Q: What does r2SCAN meta-GGA give for MnFeCo2Pd4 in Pmm2?
A: The magnetization M is 1.50 μ_B/atom.

Q: What does OFR2 give for MnCu4In in F-43m (uudd state)?
A: The magnetization M is 0.00 μ_B/atom.